Computed values

amorphous InGaZnO4, O atom (bonded to 2 Ga and 1 Zn; 2.94 Å from the defect) at an O vacancy (charge 0; the missing O was bonded to 1 Ga and 2 Zn; nearest metals Zn at 1.6 Å, Ga at 1.7 Å, Zn at 1.8 Å, Zn at 2.7 Å and Zn at 3.3 Å) / r2SCAN (remark: not checked against measurements; a learned potential made the glass; with the core hole its sign may differ) / initial-state O 1s binding-energy shift (relative to its element's mean in the defect-free film) 0.19 eV / initial-state O 1s binding-energy shift (relative to the same atom without the defect) -0.18 eV